## La3Ni4Ge4 (Immm)
DFT-r2SCAN results
resistivity times mean free path along worst axis: 27.1 ×10⁻¹⁶ Ω m²

## Cs1 K2 O5 Rb1 Sb2 (#8)
DFT-r2SCAN results
energy above hull: 21 meV/atom
cohesive energy: 3.68 eV/atom
density: 3.95 g/cm³
formation energy with spin-orbit coupling: -1.640 eV/atom

## Mn1 Se4 Sr1 Y1 (#11)
r²SCAN+rVV10 shifted to the HSE06 gap results
refractive index at long wavelengths: 3.65
electronic permittivity: 13.3
birefringence at long wavelengths: 2.438
birefringence at 589 nm: 2.028
onset of direct absorption at 1 per μm: 0.96 eV
computed onset above band gap: 0.01 eV

## RhPt4Zn5 (P4/mmm)
DFT-r2SCAN results
states at Fermi level with spin-orbit coupling: 0.29 per eV per atom
cohesive energy with spin-orbit coupling: 3.87 eV/atom